With DFT (PBEsol), we obtain for intermetallic LiZrCu$_2$Au$_2$ (Imm2, orthorhombic) (remark: doubtful: the cell and its end members may not have kept one structure) a ΔE$_{mix}$ vs. F-43m LiZrCu$_4$ and F-43m LiZrAu$_4$ of -75.50 meV atom⁻¹.

Calculations on Sn$_\text{Ge}$ (site 2 of 3) in Ge$_3$Zr$_2$TiO$_9$ (P3, trigonal) (1 out of 9) with DFT (PBEsol) yield a ΔE$_{sub}$ of -0.37 eV.

Calculations on intermetallic CoNiCu$_6$ (R3m, rhombohedral) with PET-OMat-S (machine-learned potential) yield a stiffness matrix element C44 of 47.55 GPa, a Poisson's ratio (Voigt–Reuss–Hill average) of 0.334, a longitudinal sound speed in the polycrystalline material of 5.086 km/s, a speed of sound (shear waves, polycrystal) of 2.537 km/s and a Debye temperature derived from elastic moduli of 375.2 K.

With OFR2, we obtain for the (10-11) surface plane of intermetallic RuRh$_4$ (R-3m, rhombohedral) (4.6 Å thin film) (remark: doubtful: it includes the strain energy of another functional's geometry) a specific surface energy of 2.73 J m⁻².

Calculations on Ge substituting for Si in Y2Pd5Si2 (P4/mmm) (1 in 8) with r²SCAN+SOC yield a density of states within about 0.4 eV of the Fermi energy of 0.327 states/eV per atom.

Calculations on C$_\text{i}^{0}$ in CrRbC$_2$O$_6$ (R-3, rhombohedral) (simulation box of 40 atoms) with DFT (PBEsol) yield a calculated widest band gap in the vicinity of the Fermi level of 1.395 eV and a calculated energy of the lowest unoccupied state relative to the highest occupied state of 1.395 eV.

With r2SCAN meta-GGA, we obtain for the (100) surface plane of scandium palladium arsenide ScPd$_7$As$_2$ (I4/mmm, tetragonal) (6.0 Å thin film) a work function φ of 4.37 eV.

With HSE06 hybrid DFT, we obtain for the (100) surface plane of hafnium titanium nitride Hf$_4$TiN$_5$ (I4/m, tetragonal) (10.6 Å thin film) a density of states within about 0.2 eV of the Fermi energy of 0.315 states/eV per atom.